r2SCAN predicts that InGaZnO4 (R3m) with Sc on 11.1% of the Zn sites (1.4×10²¹ cm⁻³) (crystal with Ga and Zn in separate layers, periodic array of neutral dopants, at the undoped r2SCAN lattice, no spin-orbit coupling) (remark: not checked against measurements) has an E_F relative to the CB edge (undoped host, equal number of excess electrons, jellium countercharge) of 1.344 eV.
r2SCAN gives an O atom (bonded to 3 Ga and 1 Zn at 1.87 to 2.18 Å) in non-crystalline Ga-Zn oxide of metal composition Ga:Zn = 5:1 (no defects, quench #5) (remark: such values missed their lab check; a learned potential made the glass) a C_Q(¹⁷O) of -2.86 MHz and a quadrupolar asymmetry parameter η_Q of 0.83.
RPBE//r2SCAN+rVV10 gives the reaction Mn* + 2 Cl* + CH3OH(g) → Mn vacancy + MnCl(OCH3)(g) + HCl(g) at a top Mn atom (originally bonded to 5 Cl) on MnCl2(10-14) (1.58 nm² cell) (remark: r2SCAN+rVV10 missed its lab check on which materials etch) a ΔE_overall per atom removed of 1.86 eV.
r2SCAN+rVV10 predicts that Ga/Sb co-substituted rutile TiO₂ (1 Ga and 1 Sb per 16 f.u., each replacing one Ti) (energetically lowest arrangement found, zero-stress geometry, Fmm2, a_rutile ≤ b_rutile (ideal rutile cell)) (remark: not checked against measurements; undoped rutile TiO2 comes out much too soft; includes local shifts around the defects) has an average a-axis polar displacement of titanium atoms of 0.000 angstrom, a mean Ti polar displacement along the b axis of 0.000 angstrom and an avg. Ti polar shift ∥ c of 0.008 angstrom.